SevenNet-l3i5 (machine-learned potential) predicts that CaBaHf2O6 [Amm2] has a lowest ω$_{opt}$(Γ) (< 0 if imaginary) of 19.22 1/cm.
DFT (PBEsol) gives TiMoN$_2$ [P4/mmm] a lowest ω$_{opt}$(Γ) (< 0 if imaginary) of -232.9 1/cm.
CHGNet 0.3.0 (machine-learned potential) predicts that CSi$_3$ [R3m] has a lowest ω$_{opt}$(Γ) (< 0 if imaginary) of 118.0 1/cm.
rVV10 gives WReS3Te [P21/m] a lowest ω$_{opt}$(Γ) (< 0 if imaginary) of 18.92 1/cm.